DFT results

- Ti4BiN2S (space group P-6m2), (11-20) surface, 6.4 Å film: HSE12 (remark: doubtful: it includes the strain energy of another functional's geometry) surface energy 1.42 J/m²
- NpAsS (space group P4/nmm), (100) surface plane, d_slab = 7.6 Å: PET-OMat-S (machine-learned potential) surface energy 1.00 J/m²
- SrPtZn (space group P4/nmm), (100) surface, 6.5 Å film: GAM (remark: doubtful: it includes the strain energy of another functional's geometry) surface energy 0.60 J/m²
- Sc3RhNi2 (space group P4/mmm), (110) surface, 8.9 Å film: DFT-HSE06 (remark: doubtful: it includes the strain energy of another functional's geometry) surface energy 1.47 J/m²
- MnK2Cl4Br2 (space group I4/mmm), (101) surface plane, d_slab = 17.0 Å: PET-OMat-S (machine-learned potential) surface energy 0.04 J/m²
- GaAuPd2Sc4 (space group R-3m), (10-10) surface plane, d_slab = 4.0 Å: PET-OMat-S (machine-learned potential) surface energy 1.23 J/m²
- BaCaCdAs2 (space group Cmc21), (110) surface, 8.6 Å film: DFT-r2SCAN surface energy 0.87 J/m²
- Cu2UAs2 (space group P-3m1), (11-20) surface plane, d_slab = 4.0 Å: rVV10 (remark: doubtful: it includes the strain energy of another functional's geometry) surface energy 1.04 J/m²